Simulation summary

Q: What does sX-LDA give for Rb2VCl2Br4 [I4/mmm] (all spins aligned parallel)?
A: The net spin moment is 0.11 μ_B/atom.

Q: What does rVV10 give for C14H8Fe2N6O4S4 [P-1] (external pressure of 6 GPa) (remark: doubtful: the cell isn't fully relaxed)?
A: The net spin moment is 0.05 μ_B/atom.